Calculated properties

[r2SCAN] VC (Fm-3m), H migration by the interstitial mechanism, at the highest saddle for diffusion in three dimensions, H next to 2 C and 2 V (remark: run without spin, though r2SCAN would give the crystal moments): nearest H–C separation = 1.41 angstrom, nearest H–V separation = 1.69 angstrom, separation of the hydrogen atom from the closest ideal H-neighboring carbon lattice site = 1.47 angstrom, H hop length = 1.19 angstrom